Simulation summary

Crystal, Case, Method, Remark, Result
α-cristobalite SiO₂(101) surface with 4.9 single silanol groups per nm², "those unreacted O-H bonds that were held in place (4 per cell) around the step Zn-O-H* + Hf(NMe2)4 → Zn-O-Hf(NMe2)3* + HNMe2 (earlier: ZnMe2 binds at O-H and loses Me as CH4, then H2O replaces the grafted group's Me with OH, releasing CH4), lateral cell size 1.6 nm²", finite-field PBEsol, not checked against measurements; the product may have lower forms; each bond is taken as a local mode, "combined infrared band strength of their stretches following the step, for polarisation normal to the surface 12 km/mol"
Ge(110) covered with hydrogen except at the reacting site, "those unreacted Ge-H bonds that were held in place (8 per cell) around the step H2S(g) → SH* + H* (at two bonded surface atoms (bare Ge and bare Ge)), lateral cell size 1.4 nm²", finite-field PBEsol, not checked against measurements; each bond is taken as a local mode, "total infrared stretching intensity before the reaction step, polarised perpendicular to the surface 116 km/mol"
H-terminated Si(001)-(2×1), "those unreacted Si-H bonds that were held in place (14 per cell) around the step H* + H* → H2(g) (with one atom from each of two neighbouring top atoms that aren't dimerised (SiH-H and GeH-H); each site atom also has an outer H), lateral cell size 2.4 nm²", finite-field PBEsol, not checked against measurements; each bond is taken as a local mode, "total infrared stretching intensity before the reaction step, polarised perpendicular to the surface 182 km/mol"
GaAs(110) fully covered with Ga–OH and As–H groups (one adsorbate per top-layer Ga or As), "those unreacted As-H bonds that were held in place (6 per cell) around the step O-H* + MoO2Cl2 → O-MoO2Cl* + HCl, lateral cell size 1.4 nm²", finite-field PBEsol, not checked against measurements; each bond is taken as a local mode, "total infrared stretching intensity before the reaction step, polarised perpendicular to the surface 13 km/mol"
(1̄11) facet of monoclinic HfO₂ hydroxylated to 2.3 terminal and 2.3 bridging OH sites per nm², "those unreacted O-H bonds that were held in place (4 per cell) around the step O-MoF5* + H2O → O-MoF4(OH)* + HF (earlier: MoF6 binds at O-H and loses F as HF), lateral cell size 1.3 nm²", finite-field PBEsol, "not checked against measurements; other bonds also changed, which the equation doesn't show; each bond is taken as a local mode", "total infrared stretching intensity before the reaction step, polarised perpendicular to the surface 56 km/mol"
β-Si3N4(0001) with 6.0 NH2 and 6.0 NH per nm², "those unreacted N-H bonds that were held in place (19 per cell) around the step N-H* + SiMe3(NMe2) → N-SiMe2(NMe2)* + CH4, 1.5 nm² cell", finite-field PBEsol, not checked against measurements; the product may have lower forms; each bond is taken as a local mode, "combined infrared band strength of their stretches following the step, for polarisation normal to the surface 193 km/mol"
"hydroxylated hexagonal La2O3(0001), with 10.0 OH per nm²", "those unreacted O-H bonds that were held in place (5 per cell) around the step O-H* + O-HfCl3* → (O)2HfCl2* + HCl (earlier: HfCl4 binds at O-H and loses Cl as HCl), 1.2 nm² cell", finite-field PBEsol, not checked against measurements; one of several forms of this termination; the product may have lower forms; each bond is taken as a local mode, "combined infrared band strength of their stretches following the step, for polarisation normal to the surface 87 km/mol"